Simulation summary

C14H13NO2 (P-1) by r2SCAN+rVV10 → stiffness coefficient c45 -1.7 GPa, stiffness coefficient c46 -1.9 GPa, stiffness coefficient c56 0.5 GPa
Ba2MgIn2P4 (C2/m, #12) by r2SCAN+rVV10 → stiffness coefficient c11 76.5 GPa, stiffness coefficient c12 27.2 GPa, stiffness coefficient c13 28.2 GPa, stiffness coefficient c22 123 GPa, stiffness coefficient c23 27.8 GPa, stiffness coefficient c33 103 GPa